DFT results

Calculations on HfC (hafnium carbide) [Fm-3m] (sheared along [110] on (001), cell otherwise free to relax) with RPBE yield a true shear stress (at 1.4% shear strain) of 2.35 GPa, a true shear stress (at 3.5% shear strain) of 5.87 GPa, a true shear stress (at 7% shear strain) of 11.5 GPa, a true shear stress (at 10.5% shear strain) of 16.8 GPa, a true shear stress (at 14% shear strain) of 21.4 GPa and a true shear stress (at 17.5% shear strain) of 25.2 GPa.